Calculated properties

Fe2AsCl (P4mm) by LDA -> density of states within about 0.4 eV of the Fermi energy 0.678 states/eV per atom, degree of spin polarisation around E_F -8.09 %, maximum site-projected spin moment 1.984 μ_B
zinc germanium nitride(010) (No. 14), 15.9 Å film by RPBE -> electron affinity (EA) 4.0 eV
InGaAs2 (P3m1), neutral In-on-As antisite (next to 3 Ga and 1 In), 36-atom cell, from the pure elements by PBE+D3 (remark: doubtful: it includes the strain energy of another functional's geometry) -> defect formation enthalpy ΔH_f 2.0 eV
ordered GaSe0.5S0.5 (No. 164), neutral antisite Ga on the Se sublattice (site 1 of 2), 48-atom cell, from the pure elements by PET-OMat-S+D3(BJ) (machine-learned potential) -> defect formation enthalpy ΔH_f 3.0 eV
MgPb2Br6 (P-31m) by PET-MAD-S 1.6+D3(BJ) (machine-learned potential) -> heat of formation -1.4 eV atom⁻¹
LiBiCl2Br2 (No. 65), two-dimensional (2D) nanosheet, 3 layers by PBEsol+D3(BJ) -> ionization potential 6.7 eV
TiBr4 (P2/c) by PET-MAD-S 1.6+D3(BJ) (machine-learned potential) -> heat of formation -1.6 eV atom⁻¹; vs experiment: TiBr4 (Pa-3): formation enthalpy -616.7 kJ/mol (298 K)
chromium, film, in (001) orientation,, about 10 Å thick by PBE (remark: doubtful) -> density of states within about 0.2 eV of the Fermi energy 1.242 states/eV per atom
3R-molybdenum diselenide (No. 160), two-dimensional (2D) nanosheet, 3 layers by PW91 (remark: doubtful) -> ionization potential 4.9 eV
ZnSiCl6 (R-3), (10-10) surface, 5.3 Å film by HSE06@PBE (remark: doubtful: the cells may differ in a second way, such as a distortion that only some of them made, so their differences needn't come from the stated change) -> computed minimum direct band gap 4.168 eV
periclase (magnesium oxide), neutral Mg monovacancy, 32-atom cell, O-rich by MACE-MPA-0+D3(BJ) (machine-learned potential) -> defect formation enthalpy ΔH_f 1.7 eV
zinc selenide (No. 129), two-dimensional (2D) nanosheet, 1 layer by LDA -> ionization potential 6.1 eV; vs experiment: ZnSe (F-43m): ionisation energy 6.82 eV (vacuum-cleaved surface)
TiMoGe2Si2 (C2), (100) surface, 6.3 Å film by PBEsol (remark: doubtful: it includes the strain energy of another functional's geometry) -> surface energy γ 1.9 J m-2
HfTiZr2O8 (No. 111) by PBE -> length of lattice vector a 5.101 Å, lattice parameter c 5.089 Å
CoNiSi4 (No. 123), neutral C interstitial, 24-atom cell by PBEsol -> density of states within about 0.4 eV of the Fermi energy 0.232 states/eV per atom
CIPSe (No. 163), two-dimensional (2D) nanosheet, 2 layers by PBE+D3(BJ) -> cleaving energy 0.3 J m-2